First-principles data

Formula; Symmetry; Theory; Remark; Energy of mixing from YbO and YbS in the Fm-3m structure [meV/atom]
Yb4SO3; Pm-3m; PBEsol; doubtful: it includes the strain energy of another functional's geometry; 183.3